- rhombohedral MgSb2Te4 (R-3m, no. 166): r2SCAN+rVV10 ΔEf -0.37 eV/atom
- orthorhombic O7WY3 (C2221, no. 20): r2SCAN (remark: the magnetic order is undecided) highest magnetic moment on any atom 0.42 μ_B, magnetisation μ0M 0.08 T, lowest energy among non-FM spin configurations, referenced to FM 0.0 meV per magnetic atom
- Sc4In2O9 (P-3c1): HSE06 calculated energy gap 5.43 eV
- Bi2SbTe3 (P-3m1): Boltzmann equation in r2SCAN+rVV10 relative coherence contribution to the lattice thermal conductivity at 300 K (BTE, r2SCAN) 7.02 %, mode-averaged phonon linewidth normalized by frequency at 300 K in r2SCAN with van der Waals corrections 1.8 %
- tetragonal Ga2NTi6 (P4/mmm, no. 123): r2SCAN net spin moment 0.00 μ_B/atom
- tetragonal In2P4SnZn (I-4, no. 82), temperature: 600, bands: hse06, carriers: electrons, doping: 19: AMSET without the carriers' screening of phonons (r2SCAN's bands fitted to HSE06's, with spin-orbit coupling) n-type Seebeck coefficient S (10¹⁹ cm⁻³, 600 K, AMSET) -153 uV/K, AMSET power factor at 600 K and optimal electron doping 13.8 μW/(cm K²), n-type PF_max at 600 K (AMSET, best axis) 15.5 μW/(cm K²), ratio of the maximum n-type power factor along the best axis to the worst-axis power factor at the same carrier concentration (AMSET, 600 K) 1.4, maximum figure of merit zT under electron doping at 600 K using an assumed lattice thermal conductivity 0.45
- AgZn2AlTe4 (I-42m): Boltzmann equation in r2SCAN relative coherence contribution to the lattice thermal conductivity at 300 K (BTE, r2SCAN) 1.82 %, ratio of maximum to minimum directional lattice thermal conductivity at 300 K from the Boltzmann transport equation with the r2SCAN functional 1.12, smallest eigenvalue of the κL tensor at 300 K (r2SCAN-BTE) 4.17 W/(m·K), average frequency-normalised phonon linewidth at 300 K (Boltzmann transport, r2SCAN) 1.35 %, average lattice thermal conductivity at 300 K (r2SCAN) 4.51 W/(m·K)
- cubic AlCo2Ru (Fm-3m, no. 225): r2SCAN ΔEf -0.24 eV/atom
- Ca4AsCl5 (C2/m): r2SCANh (remark: without LO-TO splitting) top zone-centre optical mode 261 cm^-1
- Ga2SbSe4 (P4/nnc): Boltzmann equation in r2SCAN+rVV10 relative coherence contribution to the lattice thermal conductivity at 300 K (BTE, r2SCAN) 6.37 %, ratio of maximum to minimum directional lattice thermal conductivity at 300 K from the Boltzmann transport equation with the r2SCAN functional 2.05, smallest eigenvalue of the κL tensor at 300 K (r2SCAN-BTE) 1.88 W/(m·K), average frequency-normalised phonon linewidth at 300 K (Boltzmann transport, r2SCAN) 1.47 %, isotropic average of the lattice thermal conductivity tensor at 300 K (Boltzmann transport, r2SCAN meta-GGA) 2.55 W/(m·K)
- ScRu2Al (P4/mmm): r2SCAN ΔEf -0.63 eV/atom
- Bi2ScS4Br (Pnma), (101) surface: r2SCAN+rVV10 γ_surf 0.25 J m⁻²
- trigonal O6Sc2Te (P321, no. 150): r2SCAN lattice contribution to the thermal conductivity at 300 K, maximized over direction (Boltzmann equation, r2SCAN functional) 7.88 W/(m·K)
- hexagonal Al3Ir (P63/mmc, no. 194): r2SCAN rms group velocity of electrons at the Fermi energy 5.52 10⁵ m/s, a-axis plasma frequency 3.36 eV, unscreened plasma frequency along b 3.36 eV, c-axis plasma energy ħω_p 3.60 eV
- tetragonal BrITl (I4/mmm, no. 139): HSE06 calculated Eg (direct) 2.60 eV
- wurtzite OZn: r2SCAN with independent particles and HSE06's gap, at 589 nm birefringence Δn at 589 nm for a photon energy below the direct gap 0.003, index of refraction at λ = 589 nm (if hν is below the direct bandgap) 2.06